Computed values

Calculations on PtInSi (F-43m, #216) with SG4 yield a bulk modulus of 132 GPa.
With rVV10, we obtain for W3SnSe4Te4 (Pmm2, #25) a bulk modulus of 37 GPa.
Calculations on TlHgRhI6 (P312, #149) with PET-MAD-S 1.6 (machine-learned potential) yield a bulk modulus of 14 GPa.
With DFT-HSE06, we obtain for Cs2RbPF6 (Fm-3m) a bulk modulus of 32 GPa.
Calculations on BeZn3S4 (P-4m2, #115) with MACE-MPA-0+D3(BJ) (machine-learned potential) yield a bulk modulus of 85 GPa.
With DFT-PBEsol, we obtain for Rb2CrBr4 (I4/mmm, #139) a bulk modulus of 20 GPa.
With DFT-PBEsol, we obtain for Sr3Sc2O5Te (P4/mmm, #123) a bulk modulus of 89 GPa.
With PBEsol+D3(BJ), we obtain for KBaAs (F-43m) a bulk modulus of 27 GPa.
With DFT-PBEsol, we obtain for Ca2AuBi (Fm-3m, #225) a bulk modulus of 48 GPa.
Calculations on Mn3Pd2 (P4/mmm) with PET-OMat-S (machine-learned potential) (remark: not the ground state) yield a bulk modulus of 125 GPa.
With MACE-MPA-0 (machine-learned potential), we obtain for ordered Mg0.5Zn0.5Lu (P4/mmm, #123) a bulk modulus of 49 GPa.
With SG4, we obtain for Na2RbPS4 (I-42m, #121) a bulk modulus of 23 GPa.
With DFT (LDA), we obtain for CsCl-type cesium iodide a bulk modulus of 17 GPa. As measured, it has a bulk modulus of 12.6 GPa.
With DFT-PBEsol, we obtain for MgCdCu (P4/nmm, #129) a bulk modulus of 67 GPa.
Calculations on ZrPtPdZn (Imm2, #44) with DFT-PBEsol yield a bulk modulus of 176 GPa.
With MACE-MPA-0 (machine-learned potential), we obtain for BeCdSn2SbAs3 (Cm) a bulk modulus of 53 GPa.
With SevenNet-0 (machine-learned potential), we obtain for Cs2Li4BiSb (Pmm2, #25) a bulk modulus of 12 GPa.
Calculations on LaCuZnGa2 (I-4m2, #119) with DFT-HSE06 yield a bulk modulus of 80 GPa.
Calculations on HfPtAg (I4mm) with DFT-HSE06 yield a bulk modulus of 158 GPa.
Calculations on Sc3TiIn4 (I4/mmm, #139) with SevenNet-l3i5 (machine-learned potential) yield a bulk modulus of 75 GPa.
With DFT (LDA), we obtain for SrCaSi (F-43m, #216) a bulk modulus of 37 GPa.
With DFT-PBEsol, we obtain for ordered K0.5Rb0.5MgAgTe2 (C222, #21) a bulk modulus of 24 GPa.
With PET-OMat-S (machine-learned potential), we obtain for GePb2C2Sn (P3m1) a bulk modulus of 56 GPa.
Calculations on ordered Mg0.4Cd0.4Hg0.2Se (Imm2, #44) with MACE-MPA-0 (machine-learned potential) yield a bulk modulus of 40 GPa.